r2SCAN run on LaRhCuP2 in I-4m2 finished: colour CIELAB (L*) = 76, colour CIELAB (a*) = 0.00, colour CIELAB (b*) = 7, colour CIELAB (C*) = 7